Calculated properties

Within PET-MAD-S 1.6 (machine-learned potential), NaLiPo2Se2S2 (F222) is found to have an enthalpy of mixing ΔH_mix from the I-4m2 end members NaPoSeS and LiPoSeS of 1.386 meV atom⁻¹.